Calculated properties

crystal & system & method & remark & result \\
\hline
a-Zr$_{2}$Al$_{2}$O$_{7}$ & one Kr atom, site of lowest insertion energy in one supercell, nearest atom of the unperturbed glass 1.96 Å from its center, tightest contact Kr–O 2.68 Å, thermal motion neglected & r²SCAN+rVV10 & a learned potential made the glass; bonds of the glass change & highest harmonic frequency of the guest (host atoms fixed) 160 cm-1; 2nd highest harmonic vibrational wavenumber of the guest in the rigid glass 130 cm-1; 3rd highest harmonic vibrational wavenumber of the guest in the rigid glass 120 cm-1 \\
a-GeSe$_{2}$ & one H2 molecule, transition state at a single cell's bottleneck: centre to nearest atom of the empty glass 2.59 Å, shortest guest–glass separation H···Se 2.77 Å & r²SCAN+rVV10 & a learned potential made the glass & highest harmonic frequency of the guest (host atoms fixed) 4340 cm-1; 2nd highest harmonic vibrational wavenumber of the guest in the rigid glass 560 cm-1; 3rd highest harmonic vibrational wavenumber of the guest in the rigid glass 420 cm-1; harmonic vibrational frequency of the guest's 4th highest mode with the glass atoms frozen 370 cm-1; harmonic vibrational frequency of the guest's 5th highest mode with the glass atoms frozen 140 cm-1 \\
a-TiO$_{2}$ & one N2 molecule, at one cell's bottleneck, in a ring of 6 Ti and 6 O atoms, centred 1.52 Å from the nearest atom of the undisturbed glass, closest contact N to Ti 2.09 Å, at the transition state & r²SCAN+rVV10 & a learned potential made the glass; bonds of the glass change; one of the path's saddles is unconfirmed, so the barrier may be too low; a lower path may be missing & highest harmonic frequency of the guest (host atoms fixed) 2420 cm-1; 2nd highest harmonic vibrational wavenumber of the guest in the rigid glass 480 cm-1; 3rd highest harmonic vibrational wavenumber of the guest in the rigid glass 430 cm-1; harmonic vibrational frequency of the guest's 4th highest mode with the glass atoms frozen 390 cm-1; harmonic vibrational frequency of the guest's 5th highest mode with the glass atoms frozen 270 cm-1 \\
amorphous SiO2 with one OH group to six Si (modelled as Si36O75H6) & one Cl2 molecule, at one cell's lowest site, centred 3.23 Å from the nearest atom of the undisturbed glass, closest contact Cl to H 2.95 Å, at rest & r²SCAN+rVV10 & the glass is a bond-switching model & highest harmonic frequency of the guest (host atoms fixed) 550 cm-1; 2nd highest harmonic vibrational wavenumber of the guest in the rigid glass 100 cm-1; 3rd highest harmonic vibrational wavenumber of the guest in the rigid glass 50 cm-1; harmonic vibrational frequency of the guest's 4th highest mode with the glass atoms frozen 50 cm-1; harmonic vibrational frequency of the guest's 5th highest mode with the glass atoms frozen 40 cm-1; harmonic vibrational frequency of the guest's 6th highest mode with the glass atoms frozen 20 cm-1 \\
borosilicate glass with four B to 15 Si (modelled as Si30B8O72) & one NH3 molecule, at one cell's lowest site, centred 2.08 Å from the nearest atom of the undisturbed glass, closest contact N to B 1.64 Å, at rest & r²SCAN+rVV10 & the glass is a bond-switching model & harmonic vibrational frequency of the guest's 7th highest mode with the glass atoms frozen 880 cm-1; harmonic vibrational frequency of the guest's 8th highest mode with the glass atoms frozen 870 cm-1; harmonic vibrational frequency of the guest's 9th highest mode with the glass atoms frozen 490 cm-1; harmonic vibrational frequency of the guest's 10th highest mode with the glass atoms frozen 290 cm-1; harmonic vibrational frequency of the guest's 11th highest mode with the glass atoms frozen 250 cm-1; harmonic vibrational frequency of the guest's 12th highest mode with the glass atoms frozen 210 cm-1 \\
low-density amorphous SiO$_{2}$ & one NO molecule, site of lowest insertion energy in one supercell, nearest atom of the unperturbed glass 3.27 Å from its center, tightest contact N–O 3.06 Å, thermal motion neglected & r²SCAN+rVV10 & the glass is a bond-switching model; the search can miss sites where the gas takes an electron or reacts & highest harmonic frequency of the guest (host atoms fixed) 1990 cm-1; 2nd highest harmonic vibrational wavenumber of the guest in the rigid glass 130 cm-1; 3rd highest harmonic vibrational wavenumber of the guest in the rigid glass 80 cm-1; harmonic vibrational frequency of the guest's 4th highest mode with the glass atoms frozen 60 cm-1; harmonic vibrational frequency of the guest's 5th highest mode with the glass atoms frozen 50 cm-1; harmonic vibrational frequency of the guest's 6th highest mode with the glass atoms frozen 40 cm-1 \\
amorphous La2Si2O7 & one N2 molecule, at one cell's lowest site, centred 2.37 Å from the nearest atom of the undisturbed glass, closest contact N to O 2.40 Å, at rest & r²SCAN+rVV10 & a learned potential made the glass & highest harmonic frequency of the guest (host atoms fixed) 2490 cm-1; 2nd highest harmonic vibrational wavenumber of the guest in the rigid glass 300 cm-1; 3rd highest harmonic vibrational wavenumber of the guest in the rigid glass 270 cm-1; harmonic vibrational frequency of the guest's 4th highest mode with the glass atoms frozen 250 cm-1; harmonic vibrational frequency of the guest's 5th highest mode with the glass atoms frozen 220 cm-1; harmonic vibrational frequency of the guest's 6th highest mode with the glass atoms frozen 160 cm-1 \\
a-GeS$_{2}$ & one Xe atom, site of lowest insertion energy in one supercell, nearest atom of the unperturbed glass 3.34 Å from its center, tightest contact Xe–S 3.51 Å, thermal motion neglected & r²SCAN+rVV10 & a learned potential made the glass & highest harmonic frequency of the guest (host atoms fixed) 70 cm-1; 2nd highest harmonic vibrational wavenumber of the guest in the rigid glass 40 cm-1; 3rd highest harmonic vibrational wavenumber of the guest in the rigid glass 40 cm-1 \\
a-Y$_{2}$O$_{3}$ & one N2 molecule, site of lowest insertion energy in one supercell, nearest atom of the unperturbed glass 1.73 Å from its center, tightest contact N–O 2.33 Å, thermal motion neglected & r²SCAN+rVV10 & a learned potential made the glass; bonds of the glass change & highest harmonic frequency of the guest (host atoms fixed) 2360 cm-1; 2nd highest harmonic vibrational wavenumber of the guest in the rigid glass 340 cm-1; 3rd highest harmonic vibrational wavenumber of the guest in the rigid glass 300 cm-1; harmonic vibrational frequency of the guest's 4th highest mode with the glass atoms frozen 250 cm-1; harmonic vibrational frequency of the guest's 5th highest mode with the glass atoms frozen 170 cm-1; harmonic vibrational frequency of the guest's 6th highest mode with the glass atoms frozen 170 cm-1 \\
a-Al$_{2}$O$_{3}$ & one triplet O2 molecule, transition state at a single cell's bottleneck: centre to nearest atom of the empty glass 1.63 Å, shortest guest–glass separation O···Al 2.02 Å & r²SCAN+rVV10 & a learned potential made the glass; bonds of the glass change; the search can miss sites where the gas takes an electron or reacts; for the intact gas, which may also react with the glass; what the saddle joins is unconfirmed; the gas is partly an ion, which semilocal DFT favours; some of the gas's spin passes to the glass; the barrier is only a lower bound for its path; a lower path may be missing; the top is approximate, as no saddle converged & highest harmonic frequency of the guest (host atoms fixed) 1330 cm-1; 2nd highest harmonic vibrational wavenumber of the guest in the rigid glass 450 cm-1; 3rd highest harmonic vibrational wavenumber of the guest in the rigid glass 370 cm-1; harmonic vibrational frequency of the guest's 4th highest mode with the glass atoms frozen 320 cm-1; harmonic vibrational frequency of the guest's 5th highest mode with the glass atoms frozen 230 cm-1 \\
a-TiSi$_{2}$O$_{6}$ & one Xe atom, site of lowest insertion energy in one supercell, nearest atom of the unperturbed glass 3.15 Å from its center, tightest contact Xe–O 3.36 Å, thermal motion neglected & r²SCAN+rVV10 & a learned potential made the glass; bonds of the glass change & highest harmonic frequency of the guest (host atoms fixed) 60 cm-1; 2nd highest harmonic vibrational wavenumber of the guest in the rigid glass 50 cm-1; 3rd highest harmonic vibrational wavenumber of the guest in the rigid glass 40 cm-1 \\
a-ZnSnO$_{3}$ & one H2 molecule, transition state at a single cell's bottleneck: centre to nearest atom of the empty glass 1.52 Å, shortest guest–glass separation H···O 1.85 Å & r²SCAN+rVV10 & a learned potential made the glass; bonds of the glass change; for the intact gas, which may also react with the glass; one of the path's saddles is unconfirmed, so the barrier may be too low; a lower path may be missing & highest harmonic frequency of the guest (host atoms fixed) 4130 cm-1; 2nd highest harmonic vibrational wavenumber of the guest in the rigid glass 940 cm-1; 3rd highest harmonic vibrational wavenumber of the guest in the rigid glass 860 cm-1; harmonic vibrational frequency of the guest's 4th highest mode with the glass atoms frozen 800 cm-1; harmonic vibrational frequency of the guest's 5th highest mode with the glass atoms frozen 740 cm-1 \\